Simulation summary

| formula | symmetry | case | method | remark | result |
|---|---|---|---|---|---|
| an extra Mo atom in amorphous TiSi2O6 | - | Fermi level at mid-gap | HSE06 on r²SCAN geometries | not checked against measurements; a learned potential made the glass; a higher charge may be more stable | most stable charge state 3 e |
| Si2N2O | - | lattice Si atom given an initial recoil energy, sinoite structure, c < b < a, PKA bonded to 3 N and 1 O, 200-atom cell, 0 K, recoil along [0.4 -1 0.14], 32° from the nearest bond direction, impact parameter 0.5 Å to the Si atom 3.0 Å ahead | r²SCAN molecular dynamics | this method missed its lab check in oxides | threshold displacement energy (for any lasting damage) 53.8 eV; threshold displacement energy (for a Frenkel pair, not necessarily of the struck atom) 59.0 eV |
| rhombohedral Bi2Se3 | R-3m | Br on Se's site, on the 6c site with 3 Bi neighbours at a mean 2.85 Å, in the growth that favours it most, with chemical potentials relative to the elements of -1.17 eV for Br and -0.73 eV for Se | r²SCAN+rVV10 with HSE06 band edges | not checked against measurements | formation energy with Fermi level at valence band top (charge +1) -0.47 eV; formation energy with Fermi level in mid gap -0.07 eV |
| homogeneous gas reaction in which CoCl2 and SiH2Cl2 swap ligands to yield CoHCl and SiHCl3 | - | - | transition-state theory with Eckart tunneling on ωB97M-V//ωB97X-D3(BJ) | not checked against measurements | log10 of the rate constant in cm³ molecule⁻¹ s⁻¹ (100 °C, high-pressure limit) -21.7; log10 of the rate constant in cm³ molecule⁻¹ s⁻¹ (200 °C, high-pressure limit) -20.1; log10 of the rate constant in cm³ molecule⁻¹ s⁻¹ (300 °C, high-pressure limit) -18.9; log10 of the rate constant in cm³ molecule⁻¹ s⁻¹ (400 °C, high-pressure limit) -18.1 |
| reaction Ru(hfac)2(CO)2* → Ru(hfac)2(CO)* + CO* on Ru(0001) precovered with 13.2 Al per nm² | - | 1.59 nm² cell, hfac: hexafluoroacetylacetonate | harmonic transition-state theory on r²SCAN+rVV10//rev-vdW-DF2 | the same calculation in rev-vdW-DF2 missed its lab check on clean surfaces' barriers; the surface itself rearranges; an adsorbed state may be short-lived; the search may have missed a lower arrangement of the layer; may be too fast, as any rise to the separated fragments isn't counted | log10 of the forward rate constant in s⁻¹ (200 °C) 11.0; log10 of the forward rate constant in s⁻¹ (300 °C) 11.2; log10 of the forward rate constant in s⁻¹ (400 °C) 11.4 |
| amorphous ternary oxide containing indium and gallium in a mole ratio of 2 to 1 | - | O atom (bonded to 2 In and 2 Ga; 2.64 Å from the defect) at an O vacancy holding one H (charge +1; as H on metal; the missing O was bonded to 2 In and 2 Ga; nearest metals Ga at 2.0 Å, In at 2.0 Å, In at 2.2 Å, Ga at 2.5 Å and Ga at 3.7 Å) | DFT (r2SCAN) | such values missed their lab check; a learned potential made the glass | quadrupole coupling C_Q of ¹⁷O -2.39 MHz; field-gradient asymmetry η 0.85 |
| Al(CH3)3 adsorbed on Mo(321) precovered with 3.6 N(CH3)2 per nm² | - | 1.11 nm² cell | optB88-vdW//rev-vdW-DF2 | a rough estimate, and no saddle | energy to press the molecule through the layer, relative to the gas 0.43 eV |
| SiBr on Si-terminated NbSi2(10-12) with 15.6 preadsorbed Si atoms per nm² | - | simulation cell of 1.53 nm² in the surface plane | rev-vdW-DF2 | the surface itself rearranges; an adsorbed state may be short-lived; the layer has a lower arrangement that the search missed; the layer is metastable | net Bader charge on the adsorbate 0.03 e; work function change on adsorption 0.06 eV; highest harmonic wavenumber of the adsorbate 459 cm-1 |
| m-HfO2 | - | calcium on the hafnium site paired with sulfur on the oxygen site, S = 1/2 center of charge +1 and roughly C1 symmetry, on the O site coordinated by 3 Hf at 2.08 Å on average | DD-PBE0 on HSE06 geometries | this charge is never the stable one | net spin on all the Ca atoms 0.02 electrons; net spin on all the Hf atoms 0.01 electrons; net spin on all the O atoms 0.49 electrons; net spin on all the S atoms 0.47 electrons |
| Mn_2 on O-terminated TiN(111), O filling every site of the next N layer | - | unreacted on the surface | r²SCAN+rVV10 | this method missed its lab check; an idealized termination | energy of the heaped or upright form less the flat-lying form 1.36 eV |
| Me-amd adsorbed on Si-terminated NiSi2(111) precovered with 15.6 Si per nm² | - | 1.15 nm² cell, Me-amd: N,N'-dimethylacetamidinate | optB88-vdW//rev-vdW-DF2 | the same calculation in rev-vdW-DF2 missed its lab check on clean surfaces; the surface itself rearranges; the layer rearranges into a lower form than its reference | formation energy (against CH4(g), NH3(g) and H2(g)) 2.41 eV |
| W on Ga's site near the interface of amorphous Al2O3 on amorphous InGaZnO4 | - | 0.6 Å into the amorphous InGaZnO4 from interface 2, at a site bonded to 5 O | TASK | one site in one model; one charge is only metastable; the glass itself may hold the carrier; an unsure charge correction | transition level above valence band of amorphous InGaZnO4 (+2/+1) 2.78 eV |
| Ta | Im-3m | random distribution of Mo on the Ta sublattice, c = 12.0/100 per lattice site | DFT-PBEsol | - | shortest distance from Mo to the nearest Mo 2.76 Å; shortest distance from Mo to the nearest Ta 2.73 Å; shortest distance from Ta to the nearest Ta 2.77 Å |
| O vacancy with 2 N in place of 2 O beside it near the interface of amorphous Al2O3 on β-Ga2O3(-201) | - | 1.1 Å into β-Ga2O3 from interface 1 | TASK | one site in one model; a metastable level in HSE06; the same calculation in HSE06 missed its lab check | transition level above valence band of β-Ga2O3 (0/-1) 2.59 eV; transition level above valence band of β-Ga2O3 (-1/-2) 2.44 eV |
| amorphous Ga2O3 | - | O atom (bonded to 3 Ga; 2.81 Å from the defect) at an O vacancy holding one H (charge +1; as H on metal; the missing O was bonded to 3 Ga; nearest metals Ga at 1.9 Å, Ga at 1.9 Å, Ga at 2.2 Å, Ga at 3.2 Å and Ga at 3.4 Å) | DFT (r2SCAN) | not checked against measurements; a learned potential made the glass; without the cell's charged background, about 0.2 eV higher per unit of positive charge; with the core hole its sign may differ | initial-state O 1s binding-energy shift (relative to its element's mean in the defect-free film) 0.36 eV; initial-state O 1s binding-energy shift (relative to the same atom without the defect) 0.34 eV |
| T-phase (P42/nmc) Hf0.5Zr0.5O2 (101) film with 6 layers of metal ions and vacuum on both sides | - | indexed on a 3.6 × 3.6 × 5.2 Å cell, Hf and Zr in alternate planes, bare, doped with 1 Ce for Hf per 45 Å² cell, dopants in the second cation layer | LDA on r²SCAN+rVV10 geometries | the same calculation in r2SCAN+rVV10 missed its lab check | segregation energy from the film's middle (negative if favorable) 0.047 eV per Ce |
| Al2O3 layer on the (0001) surface of GaN | - | O atom (bonded to 3 Al at 1.81 to 1.88 Å; 5.4 Å from the defect's centre; 3.2 Å into the amorphous Al2O3 from the interface at the Ga face (0001) of GaN) at an O vacancy (charge 0; 1.1 Å into the amorphous Al2O3 from the interface at the Ga face (0001) of GaN) in a stack | PBEsol ΔSCF on HSE06 geometries | atoms' shifts narrowly missed their lab check; one small model of the interface; the glass has partly ordered | final-state (screening) part of the O 1s shift (relative to the mean line inside the amorphous Al2O3 without the defect) -0.26 eV |
| clean (100)-oriented aluminum surface | - | one impact of a neutral 25 eV Ar atom, normal incidence, impact parameters 1.06 and 1.96 Å to two top-layer Al atoms, slab at 0 K, depth measured from the topmost host atom, positive inward | r²SCAN molecular dynamics | one trajectory, not a mean | depth of the projectile (at 36 fs) -0.45 Å; depth of the projectile (at 49.9 fs) 0.17 Å; depth of the projectile (at 131.7 fs) 0.47 Å; depth of the projectile (at 201.9 fs) -0.80 Å; depth of the projectile (at 229.1 fs) -1.44 Å; depth of the projectile (at 283.7 fs) -2.81 Å |
| amorphous SiO2 with 4.1 OH per nm² | - | reaction O-H* + O-SnMe(NMe2)2* → (O)2SnMe(NMe2)* + HNMe2 (later ligand exchange; following O-H* + SnMe(NMe2)3 → O-SnMe(NMe2)2* + HNMe2; the grafted Sn is bonded to one O of the surface), 1.45 nm² cell | r²SCAN+rVV10 | one patch of a glass that a learned potential made | length of the new Sn-O bond in the product 2.02 Å |
| H-terminated diamond(111) with one H per top C atom | - | etch step (*C)3CH + O(g) → (*C)3C• + OH(g) (O• taking H), lateral cell area of 0.88 nm² | rev-vdW-DF2//r²SCAN+rVV10 | not checked against measurements; the gas has taken charge in one state, which semilocal DFT tends to put too low | adsorption energy before reaction (negative if bound) -0.64 eV |
| interstitially incorporated Ni in amorphous HfSiO4 | - | in the -1 charge state, mean over the most stable site of each cell | DFT (r2SCAN) | this method missed its lab check; a learned potential made the glass | distance from Ni to its nearest atom 1.96 Å |
| oxygen vacancy near the a-Al2O3/a-SiO2 interface | - | 5.2 Å into the amorphous Al2O3 from interface 1, total charge +2, reaction: H in the O vacancy + H on a nearby anion → the vacancy + H2 | HSE06 + transition-state theory with a kT/h prefactor | one path at one site in one model; the vacancy has moved by the end; an end point may not be fully relaxed; may include a change elsewhere in the stack; not checked against measurements | log10 of the zero-point-corrected reverse rate per second (at 125 °C) -3.5; log10 of the zero-point-corrected reverse rate per second (at 400 °C) 3.4 |
| OsSi | Pm-3m | freestanding (100) thin film (t = 0.44 nm), 3 atomic layers thick, Si-terminated top and bottom, current in the [010] direction at 300 K | PBEsol + non-self-consistent spin-orbit coupling on rescaled r²SCAN geometries | not checked against measurements | ballistic conductance per width 4.32 G₀/nm; ballistic conductance per cross-sectional area 0.760 ×10¹⁵ S/m²; ratio to the bulk's ballistic conductance per area 2.14; ratio to the bulk's conductivity (at the same constant relaxation time) 1.37 |
| clean C54-TiSi2(001) slab | - | Cl atom (bonded to Ti of the surface; one of 3 alike) of reacted PCl3 (split into P (on Si and Ti) and 3 × Cl (on Ti)), adsorbed at an areal density of 0.64/nm² | PBEsol ΔSCF on r²SCAN+rVV10 geometries | its lab check passed, but had no case like this; the thin slab distorts; the surface is metastable, as it has a lower form; other products may be lower | core-level Cl 2p3/2 binding energy (from the Fermi level, calibrated to one measured line) 197.94 eV |